Computed values

A C atom (in C5H8O2; bonded to 2 C and O) of reacted acetylacetone (enol) (turned into C6H11O2 (with CH3 from the slab, on Si)) on TMS-silylated amorphous SiO₂ with 2.1 O-SiMe3 and 2.1 OH per nm² (coverage 0.69 per nm²) was studied in HSE06 ΔSCF on r2SCAN+rVV10 geometries (remark: its lab check passed, but had no case like this; one small patch, and a learned potential made the glass; the surface is metastable, as it has a lower form; other products may be lower), where its C 1s binding energy (referenced to the vacuum level of the adsorbate-free surface, calibrated to one measured line) equals 291.13 eV.
Within r2SCAN ΔSCF on r2SCAN+rVV10 geometries, a C atom (in C4H10Al; bonded to 3 H and C; one of 2 alike) of reacted AlEt3 (split into C4H10AlF (with F from the slab, on F) and C2H5 (on Si)) on (0001) face of beta-Si₃N₄ with surface densities of 6.0 nm⁻² F and 6.0 nm⁻² NH (coverage 0.67 per nm²) (remark: its lab check passed, but had no case like this; other products may be lower) is found to have a C 1s binding energy (referenced to the vacuum level of the adsorbate-free surface, calibrated to one measured line) of 289.81 eV.
A C atom (bonded to H and 2 C; one of 2 alike) of intact adsorbed (1,3-cyclohexadiene)(methylcyclopentadienyl)iridium on Ir(111) slab with a p(2×2) array of O adatoms in threefold fcc positions (¼ monolayer) (coverage 0.98 per nm²) was studied in r2SCAN ΔSCF on r2SCAN+rVV10 geometries (remark: its lab check passed, but had no case like this; partly dissociated, with a bond stretched by over 18%; a bond of the surface opens), where its BE(C 1s) relative to the Fermi edge with single-line experimental calibration equals 283.15 eV.
Within r2SCAN ΔSCF on r2SCAN+rVV10 geometries, a C atom (in C4H10Al; bonded to 3 H and C; C-C 1.54 Å) of reacted AlEt3 (split into C4H10Al (on Al and N) and C2H5 (on Al)) on clean AlN(101̄0) (coverage 1.08 per nm²) (remark: its lab check passed, but had no case like this; other products may be lower) is found to have a C 1s binding energy (referenced to the vacuum level of the adsorbate-free surface, calibrated to one measured line) of 290.37 eV.
Within r2SCAN ΔSCF on r2SCAN+rVV10 geometries, a C atom (in C2H6Al; bonded to 3 H and Al; one of 2 alike) of the adsorbed product of the step AlMe3 → AlMe2* + Me* on clean TiN(100) (coverage 0.86 per nm²) (remark: its lab check passed, but had no case like this; the program warned about the relaxation's electronic state; the product may have lower forms) is found to have a BE(C 1s) relative to the Fermi edge with single-line experimental calibration of 284.24 eV.
A C atom (bonded to 3 H and N; C-N 1.45 Å) of intact adsorbed Ti(NMe2)4 on clean m-ZrO₂(1̄11) (coverage 0.75 per nm²) was studied in PBEsol ΔSCF on r2SCAN+rVV10 geometries (remark: its lab check passed, but had no case like this), where its C 1s binding energy (referenced to the vacuum level of the adsorbate-free surface, calibrated to one measured line) equals 290.58 eV.
Within r2SCAN ΔSCF on r2SCAN+rVV10 geometries, a C atom (bonded to 3 H and C; one of 12 alike) of intact adsorbed Hf(OtBu)4 on hydroxylated m-HfO₂(1̄11) with terminal and bridging OH coverages of 2.3 and 2.3 nm⁻² (coverage 0.57 per nm²) (remark: its lab check passed, but had no case like this) is found to have a C 1s binding energy (referenced to the vacuum level of the adsorbate-free surface, calibrated to one measured line) of 289.44 eV.
A C atom (bonded to 2 H, N and C; one of 2 alike) of intact adsorbed SiH3(NEt2) on Ru(0001), with a full layer of H in fcc hollows (coverage 0.99 per nm²) was studied in r2SCAN ΔSCF on r2SCAN+rVV10 geometries (remark: its lab check passed, but had no case like this), where its BE(C 1s) relative to the Fermi edge with single-line experimental calibration equals 285.56 eV.
A C atom (bonded to 6 Ti at 2.08 to 2.13 Å; 3.0 Å from the defect's centre; 2.0 Å into the electrode from the electrode's outer plane) at interstitial O (4.0 Å into the electrode from the electrode's outer plane) in a stack of metal-insulator-metal stack (amorphous HfO₂, Ti₃AlC(001) electrodes) was studied in r2SCAN ΔSCF (remark: atoms' shifts narrowly missed their lab check; one small model of the interface; the stack's own moments are left out), where its C 1s XPS peak position in binding energy (E_F = 0, calibrated to one measured peak) equals 282.16 eV and its C 1s BE shift vs. the mean BE inside the defect-free electrode equals 0.06 eV.
A C atom (in C2H6Ga; bonded to 3 H and Ga; one of 2 alike) of the adsorbed product of the step GaMe3 → GaMe2* + Me* on bare Co(0001) (coverage 1.19 per nm²) was studied in PBEsol ΔSCF on r2SCAN+rVV10 geometries (remark: its lab check passed, but had no case like this; the product may have lower forms), where its BE(C 1s) relative to the Fermi edge with single-line experimental calibration equals 283.20 eV.
A C atom (in C4H10Al; bonded to 3 H and C, and to Cu of the surface; one of 2 alike) of reacted AlEt3 (split into C4H10Al (on Cu and O) and C2H5O (with O from the slab, with no bond to the surface)) on bare Cu2O(111) (coverage 0.81 per nm²) was studied in PBEsol ΔSCF on r2SCAN+rVV10 geometries (remark: its lab check passed, but had no case like this; another termination may be more stable; the surface is metastable, as it has a lower form; other products may be lower), where its C 1s binding energy (referenced to the vacuum level of the adsorbate-free surface, calibrated to one measured line) equals 290.25 eV.
Within PBEsol ΔSCF on r2SCAN+rVV10 geometries, a C atom (in C4H10O2Sb; bonded to 3 H and C; one of 2 alike) of the adsorbed product of the step Si-H* + Sb(OEt)3 → Si-Sb(OEt)2* + EtOH on H-terminated Si(100)-(2×1) (one H per dimer atom) (coverage 0.85 per nm²) (remark: its lab check passed, but had no case like this; the product may have lower forms; less sure, as electrons probably drifted into a level that the hole pulls down) is found to have a C 1s binding energy (referenced to the vacuum level of the adsorbate-free surface, calibrated to one measured line) of 289.46 eV.